We ran Boltzmann equation in the hybrid HSE06 on UTiNb2O10 (space group Fddd) and found that its proportion of lattice thermal conductivity due to interband phonon tunnelling at 300 K (Boltzmann transport, HSE06) is 23.65 %, its highest-to-lowest directional ratio of lattice thermal conductivity κ_l at 300 K obtained by solving the BTE with HSE06 is 1.42, its HSE06 lattice thermal conductivity along the least conductive direction at 300 K is 2.79 W/m-K, its average fractional linewidth Γ/ω at T = 300 K from the HSE06 phonon BTE is 3.17 % and its average lattice thermal conductivity at 300 K from the Boltzmann transport equation (HSE06) is 3.42 W/m-K.
When calcium tellurite (CaTeO3) (space group R-3) is calculated with r2SCAN, the theoretical energy band gap is 3.82 eV.